Computed values

Q: What does transition-state theory on HSE06-D3(BJ)//r2SCAN+rVV10 with a ωB97M-V cluster correction give for the reaction O-SiI3* + H2O → O-SiI2(OH)* + HI (co-reactant's ligand exchange; following O-H* + SiI4 → O-SiI3* + HI; the grafted Si is bonded to one O of the surface) on low-cristobalite SiO2(101) carrying 4.9 single (Q³) SiOH groups per 100 Å² (periodic cell with a 1.63 nm² cross section) (remark: r2SCAN+rVV10 missed its lab check on barriers)?
A: The log10 reaction rate (s⁻¹ per free site, from the gas, 1 Torr, 100 °C) is -1.8, the log10 reaction rate (s⁻¹ per free site, from the gas, 1 Torr, 200 °C) is -1.3, the log10 reaction rate (s⁻¹ per free site, from the gas, 1 Torr, 300 °C) is -1.0, the log10 reaction rate (s⁻¹ per free site, from the gas, 1 Torr, 400 °C) is -0.7, the common logarithm of the rate coefficient in s⁻¹ for reaction from the adsorbed state at T = 100 °C is 0.2 and the common logarithm of the rate coefficient in s⁻¹ for reaction from the adsorbed state at T = 200 °C is 2.5.

Q: What does transition-state theory on rev-vdW-DF2//r2SCAN+rVV10 give for the etch step H2O2(g) → H2O (near the surface, with no covalent bond to it) + O (on a further Si), with the surface's Si-Si parted, and Si-H formed (the first reaction of H2O2 near the Si-Si back bond of (*Si)3Si(OH)) on Si(111) with a monolayer of H (one on each outermost Si atom) (periodic slab with a lateral area of 1.15 nm²) (remark: r2SCAN+rVV10 missed its lab check on barriers; another bond may react more easily)?
A: The log10 reaction rate (s⁻¹ per free site, from gas, 1 Torr, 25 °C) is -0.8, the log10 reaction rate (s⁻¹ per free site, from gas, 1 Torr, 250 °C) is 0.3, the log10 reaction rate (s⁻¹ per free site, from gas, 1 Torr, 600 °C) is 1.0, the common logarithm of the rate coefficient in s⁻¹ for crossing the barrier from the adsorbed state at 25 °C is 4.0, the common logarithm of the rate coefficient in s⁻¹ for crossing the barrier from the adsorbed state at 250 °C is 7.6 and the common logarithm of the rate coefficient in s⁻¹ for crossing the barrier from the adsorbed state at 600 °C is 9.6.